| compound | space group | functional | effective mass of electrons [mₑ] |
|---|---|---|---|
| AsGeHSi | Pnma | r²SCAN+D4 | 0.33 |
| BS3Tl3 | P2_1/m | DFT-r2SCAN | 0.36 |
| H6InRb2Rh | Fm-3m | DFT-r2SCAN | 0.36 |
| GeO4Tl4 | I-4 | DFT-r2SCAN | 0.80 |
| Hf2KN3 | I4/mmm | DFT-PBE | 0.32 |
| alpha-AgGaO2 | R-3m | DFT-r2SCAN | 0.36 |
| Li5CdO3 | P2/c | DFT-r2SCAN | 0.90 |
| BaPb4Se5 | I4/m | r²SCAN+rVV10 | 0.28 |
| Rb2AgSbI6 | R-3 | r²SCAN+rVV10 | 0.32 |
| BeLiSb | F-43m | DFT-r2SCAN | 0.31 |
| GeO3Sn | R-3 | DFT-r2SCAN | 0.99 |
| Li2MgZnSb2 | I-42d | DFT-r2SCAN | 0.34 |
| AgF5Se | Fmm2 | DFT-r2SCAN | 3.92 |
| HHfNbS4 | P6_3/mmc | r²SCAN+D4 | 0.52 |
| Ga3BO6 | Cm | DFT-r2SCAN | 0.40 |
| Br2Mn | I-42d | r²SCAN+U | 0.56 |
| GeScTe3 | R-3 | r²SCAN+D4 | 0.80 |
| In2P2S6 | R3 | r²SCAN+rVV10 | 0.61 |
| GeSeTe3Zr | P2_1/m | r²SCAN+rVV10 | 0.44 |
| GaS2Tl | I4/mcm | DFT-r2SCAN | 0.33 |
| As2GeSi | P6_3/mmc | r²SCAN+rVV10 | 0.27 |
| Tl2FeGaSe4 | I-42m | r²SCAN+rVV10 | 0.88 |
| O4Pb3 | Pbam | DFT-r2SCAN | 0.62 |
| GaInS3 | Ama2 | DFT-r2SCAN | 0.38 |
| CuKSe3Zr | Cmcm | DFT-r2SCAN | 0.71 |
| K2MgS4Sn | P2/m | DFT-r2SCAN | 0.43 |
| ClI4InSn2 | I4/mcm | DFT-r2SCAN | 0.62 |
| Bi12ThO20 | I23 | DFT-r2SCAN | 0.51 |
| InS2Tl-II | - | r²SCAN+rVV10 | 0.26 |
| ClLaSe | Pnma | r²SCAN+rVV10 | 0.66 |
| K2LuS4Sc | P-3m1 | DFT-r2SCAN | 1.02 |
| NaPSr | P-62m | DFT-r2SCAN | 0.34 |